With ωB97X-D3(BJ), we obtain for an intermediate of the gas-phase ligand exchange ZrF4 + AlH(CH3)2 → ZrHF3 + Al(CH3)2F (singlet, with both the old and the new bonds) a d(Zr–F) for the bond broken by the reaction of 2.13 angstrom, a Zr-F MBO (bond broken on reaction) of 0.40, a d(Al–H) for the bond broken by the reaction of 1.74 angstrom, an Al-H MBO (bond broken on reaction) of 0.42, a r(Zr–H) for the bond made in the reaction of 2.00 angstrom and a bond order (Mayer) of the Zr–H bond formed on going from reactants to products of 0.52.
Calculations on the activated complex of the gas-phase reaction in which SiH4 silylates ZrF4 to yield Zr(SiH3)F3 and HF (singlet PES) with ωB97X-D3(BJ) yield an interatomic distance R(Zr-F) of the cleaving bond of 2.23 angstrom, a Zr-F Mayer bond order (breaking bond) of 0.36, an interatomic distance R(H-Si) of the cleaving bond of 2.00 angstrom, a H-Si Mayer bond order (breaking bond) of 0.24, an interatomic distance R(Zr-Si) of the incipient bond of 2.86 angstrom and a MBO(Zr···Si) for the bond being formed of 0.66.